Simulation summary

[DFT (PBE)] ScLaO3 [P3m1, trigonal]: lowest zone-centre optic mode frequency (negative when imaginary) = 124.0 1/cm